Simulation summary

crystal & case & method & remark & result \\
\hline
clean (0001) surface of ruthenium & C atom (in C2H6Si; bonded to 3 H and Si) of the adsorbed product of the step SiMe3* → SiMe2* + Me* (earlier: SiMe3(NMe2) dissociates at its bond to NMe2), coverage 0.99 per nm² & r2SCAN ΔSCF on r2SCAN+rVV10 geometries & not checked against measurements; the product may have lower forms & C 1s BE shift from C attached to 3 H and one Si in TMSDMA vapor, after addition of the adsorbate-free substrate's work function -0.76 eV; C 1s BE shift (initial-state only, adsorbate-free surface WF added, vs. C bound to 3 H and Si in TMSDMA gas) 1.47 eV; core-hole screening contribution to the C 1s BE shift with respect to C bonded to 3 H and one Si in the free Me3SiNMe2 molecule, with the pre-adsorption work function added -2.23 eV \\
p(2×1)-O/Mo(110) (0.5 ML, threefold hollow) & C atom (bonded to H, 2 C and Ru; one of 4 alike) of intact adsorbed tricarbonyl(1,3-cyclohexadiene)ruthenium, coverage 0.89 per nm² & r2SCAN ΔSCF on r2SCAN+rVV10 geometries & not checked against measurements; at best metastable, as a reacted form is lower & core-level C 1s binding-energy shift (relative to C bonded to H, 2 C and Ru in gaseous Ru(chd)(CO)3, 1.41, 1.43 and 2.19 Å from its heavy neighbours, after adding the adsorbate-free surface's work function) -1.31 eV; initial-state part of the C 1s shift (relative to C bonded to H, 2 C and Ru in gaseous Ru(chd)(CO)3, 1.41, 1.43 and 2.19 Å from its heavy neighbours, after adding the adsorbate-free surface's work function) 0.73 eV; final-state (screening) part of the C 1s shift (relative to C bonded to H, 2 C and Ru in gaseous Ru(chd)(CO)3, 1.41, 1.43 and 2.19 Å from its heavy neighbours, after adding the adsorbate-free surface's work function) -2.04 eV \\
ZrO₂(1̄11) (monoclinic, hydroxylated, bridging OH at 4.5 nm⁻²) & C atom (in C6H17N2OZr; bonded to 3 H and C; one of 2 alike) of the adsorbed product of the step O-Zr(NEtMe)3* + H2O → O-Zr(NEtMe)2(OH)* + HNEtMe (earlier: Zr(NEtMe)4 binds at O-H and loses NEtMe as HNEtMe), coverage 0.75 per nm² & HSE06 ΔSCF on r2SCAN+rVV10 geometries & not checked against measurements; the product may have lower forms & core-level C 1s binding-energy shift (relative to C bonded to 3 H and C in gaseous Zr(NEtMe)4) -0.33 eV \\
clean (111) surface of iridium & C atom (in C4CrO4; bonded to O and Cr, and to Ir of the surface) of reacted Cr(CO)6 (split into C4CrO4 (on Ir) and 2 × CO (on Ir)), coverage 0.98 per nm² & RPBE ΔSCF on r2SCAN+rVV10 geometries & not checked against measurements; other products may be lower & C 1s core-electron binding energy shift (ΔCEBE) from the C with bonded neighbours O and Cr in Cr(CO)₆ vapour, once the pre-adsorption work function is added to the surface value -2.64 eV \\
hydroxylated monoclinic HfO₂ (1̄11) facet with 2.3 terminal OH and 2.3 μ-OH groups per nm² & C atom (bonded to 2 H, C and Al; C-C 1.54 Å, C-Al 2.01 Å) of intact adsorbed AlEt3, coverage 0.76 per nm² & HSE06 ΔSCF on r2SCAN+rVV10 geometries & not checked against measurements; a bond of the surface opens & C 1s core-level shift vs. C bonded to 2 H, C and Al in gas-phase Al(C2H5)3 -1.22 eV \\
dehydrated amorphous SiO₂ with strained, exposed Si sites and 1.4 free OH/nm² & C atom (in C2H5; bonded to 2 H and C, and to Si of the surface) of reacted GaEt3 (split into C4H10Ga (on O) and C2H5 (on Si)), coverage 0.69 per nm² & HSE06 ΔSCF on r2SCAN+rVV10 geometries & not checked against measurements; one small patch, and a learned potential made the glass; the surface is metastable, as it has a lower form; other products may be lower & core-level C 1s binding-energy shift (relative to C bonded to 2 H, C and Ga in gaseous GaEt3) 0.87 eV \\
a-Al₂O₃ functionalized with OH at 7.2 groups/nm² & C atom (bonded to H, 2 C and Ru; one of 5 alike) of intact adsorbed RuCpEt(CO)2, coverage 0.90 per nm² & HSE06 ΔSCF on r2SCAN+rVV10 geometries & not checked against measurements; one small patch, and a learned potential made the glass; the surface is metastable, as it has a lower form & core-level C 1s binding-energy shift (relative to C bonded to H, 2 C and Ru in gaseous RuCpEt(CO)2) -0.50 eV \\
bare, unpassivated amorphous InGaZnO₄ & C atom (in C2H5S; bonded to 2 H, C and S) of reacted EtSH (split into C2H5S (on Zn) and H (on O)), coverage 0.86 per nm² & r2SCAN ΔSCF on r2SCAN+rVV10 geometries & not checked against measurements; one small patch, and a learned potential made the glass; other products may be lower & core-level C 1s binding-energy shift (relative to C bonded to 2 H, C and S in gaseous EtSH) -0.44 eV; initial-state part of the C 1s shift (relative to C bonded to 2 H, C and S in gaseous EtSH) 1.02 eV; final-state (screening) part of the C 1s shift (relative to C bonded to 2 H, C and S in gaseous EtSH) -1.46 eV \\
β-Si₃N₄(0001) (6.0 NH₂/nm², 6.0 NH/nm²) & C atom (in C8H10O2Ru; bonded to O and Ru; one of 2 alike) of the adsorbed product of the step Ru(dmbd)(CO)3 → Ru(dmbd)(CO)2* + CO (dmbd = 2,3-dimethylbutadiene), coverage 0.67 per nm² & PBEsol ΔSCF on r2SCAN+rVV10 geometries & not checked against measurements; the product may have lower forms & core-level C 1s binding-energy shift (relative to C bonded to O and Ru in gaseous Ru(dmbd)(CO)3) -2.55 eV \\
bare C54-phase TiSi₂(001) & C atom (bonded to H and 2 C, and to Ti of the surface) of intact adsorbed HfCp(NMe2)3, coverage 0.64 per nm² & PBEsol ΔSCF on r2SCAN+rVV10 geometries & not checked against measurements; the thin slab distorts; the surface is metastable, as it has a lower form; partly dissociated, with a bond stretched by over 18% & core-level C 1s binding-energy shift (relative to C bonded to H, 2 C and Hf in gaseous HfCp(NMe2)3, after adding the adsorbate-free surface's work function) -1.83 eV \\
bare Pnma-NiSi(010) (shortest cell edge along b) & C atom (bonded to F, and to 2 Si and Ni of the surface) of intact adsorbed CF, coverage 0.89 per nm² & PBEsol ΔSCF on r2SCAN+rVV10 geometries & not checked against measurements; the thin slab distorts; the surface is metastable, as it has a lower form; a bond of the surface opens & C 1s binding energy shift relative to C bonded to 4 H in gas-phase CH₄, with the work function of the adsorbate-free surface added -1.59 eV \\
clean (110) surface of tungsten & C atom (in C5H5; bonded to H and 2 C, and to W of the surface; C-C 1.47 to 1.48 Å, C-surface W 2.37 Å; one of 2 alike) of the adsorbed product of the step RuCp2 → Ru(C5H5)* + C5H5*, coverage 0.88 per nm² & PBEsol ΔSCF on r2SCAN+rVV10 geometries & not checked against measurements; the product may have lower forms & ΔBE(C 1s) vs. C bonded to H, 2 C and Ru in RuCp2(g) after adding Φ of the adsorbate-free surface -0.98 eV \\
bare Si(100) in the p(2×2) buckled-dimer reconstruction & C atom (bonded to O and Mo, and to Si of the surface) of intact adsorbed Mo(CO)6, coverage 0.85 per nm² & r2SCAN ΔSCF on r2SCAN+rVV10 geometries & not checked against measurements; at best metastable, as a reacted form is lower; less sure, as electrons probably drifted into a level that the hole pulls down & core-level C 1s binding-energy shift (relative to C bonded to O and Mo in gaseous hexacarbonylmolybdenum) -2.94 eV; final-state (screening) part of the C 1s shift (relative to C bonded to O and Mo in gaseous hexacarbonylmolybdenum) -2.78 eV \\
4H-SiC with SiO₂ films on its polar faces (model 4) & C atom (bonded to 1 C at 1.53 Å and 3 Si at 1.90 to 1.93 Å; 1.2 Å from the defect's centre; 1.3 Å into the 4H-SiC from the interface at the Si face (0001) of 4H-SiC) at a regular C-C bond with added H (charge 0; spin moment 1 μB; 1.0 Å into the 4H-SiC from the interface at the Si face (0001) of 4H-SiC) in a stack & HSE06 ΔSCF & atoms' shifts narrowly missed their lab check; one small model of the interface; the mean of any spin-split line; the passivant doesn't stay bonded at the defect; the named bond stays whole, and another breaks & C 1s CLS vs. the mean BE inside defect-free 4H-SiC 0.83 eV \\
bare NiAl(110) & C atom (in C2H5; bonded to 3 H and C) of reacted GaEt3 (split into C4H10Ga (on Al and Ni) and C2H5 (on Al and Ni)), coverage 1.08 per nm² & r2SCAN ΔSCF on r2SCAN+rVV10 geometries & not checked against measurements; other products may be lower & ΔBE (C 1s, adsorbate-free surface WF added) vs. C bonded to 3 H and C in TEGa gas -0.88 eV; initial-state part of the C 1s shift (relative to C bonded to 3 H and C in gaseous GaEt3, after adding the adsorbate-free surface's work function) 1.37 eV; final-state (screening) part of the C 1s shift (relative to C bonded to 3 H and C in gaseous GaEt3, after adding the adsorbate-free surface's work function) -2.25 eV \\
hydroxyl-covered anatase TiO₂(001) with a terminal OH density of 4.7 × 10¹⁴ cm⁻² & C atom (in C8H25HfN4; bonded to 3 H and N; one of 8 alike) of reacted Hf(NMe2)4 (turned into C8H25HfN4 (with H from the slab, on O and Ti)), coverage 0.78 per nm² & r2SCAN ΔSCF on r2SCAN+rVV10 geometries & not checked against measurements; the real surface's full reconstruction is left out; other products may be lower & C 1s core-electron binding energy shift (ΔCEBE) relative to C coordinated by 3 H and one N in the free TDMAH molecule -0.33 eV; C 1s core-level shift in the initial-state approximation, referenced to C bonded to 3 H and N in gas-phase Hf[N(CH3)2]4 0.92 eV; core-hole screening contribution to the C 1s core-level shift with respect to C bound to 3 H and N in gas-phase TDMAH -1.25 eV \\
uncovered (111) face of CoSi₂ with a terminal silicon–cobalt–silicon trilayer & C atom (in C3H5O; bonded to 3 H and C) of reacted EtCOOH (split into C3H5O (on Co and Si) and OH (on Si)), coverage 0.91 per nm² & PBEsol ΔSCF on r2SCAN+rVV10 geometries & not checked against measurements; other products may be lower & C 1s core-electron binding energy shift (ΔCEBE) from C bonded to 3 H and C in an isolated EtCOOH molecule, with the adsorbate-free slab's work function added -1.31 eV \\
pristine RuAl(110) & C atom (bonded to 3 H and C) of intact adsorbed HNEtMe, coverage 1.00 per nm² & PBEsol ΔSCF on r2SCAN+rVV10 geometries & not checked against measurements & core-level C 1s binding-energy shift (relative to C bonded to 3 H and C in gaseous HNEtMe, after adding the adsorbate-free surface's work function) -0.97 eV \\
clean (111) surface of copper & C atom (bonded to 3 H and Si) of intact adsorbed SiH3Me, coverage 1.14 per nm² & RPBE ΔSCF on r2SCAN+rVV10 geometries & not checked against measurements & core-level C 1s binding-energy shift (relative to C bonded to 3 H and Si in gaseous SiH3Me, after adding the adsorbate-free surface's work function) -1.74 eV \\
TiN(111) with a complete O monolayer at the would-be N positions and 1/3 ML of H bound to O & C atom (in C5H9N2, which has no bond to the surface; bonded to H, C and N; one of 2 alike) of reacted 1,3-dimethylimidazol-2-ylidene (turned into C5H9N2 (with H from the slab, with no bond to the surface)), coverage 1.08 per nm² & RPBE ΔSCF on r2SCAN+rVV10 geometries & not checked against measurements; an idealized termination; other products may be lower; the hole is probably overscreened in this small cell; a charge-transfer final state, so the main line may lie higher & core-level C 1s binding-energy shift (relative to C bonded to H, C and N in gaseous IMe, after adding the adsorbate-free surface's work function) -0.98 eV \\